First-principles data

| Formula | Symmetry | System | Method | Result |
|---|---|---|---|---|
| TlBiSTe | R3m | - | optPBE-vdW | formation energy -0.42 eV per atom |
| In3N2Sb | P31m | uniaxial strain ε = +1% along [0001] | DFT (r2SCAN) | density of states within about 0.4 eV of the Fermi level 0.202 states/eV per atom; energy relative to the unstrained cell 0.872 meV/atom; uniaxial stress, positive in tension 1.266 GPa |
| Co4Rh3Ni | P4mm | uniaxial strain ε = -1.5% along [110] | MACE-MPA-0 (machine-learned potential) | volume 12.3 Å³ per atom |
| SnNiMn | P63/mmc | with the lattice vectors of MnNiGe | r²SCAN-L | calculated band gap 0.00 eV |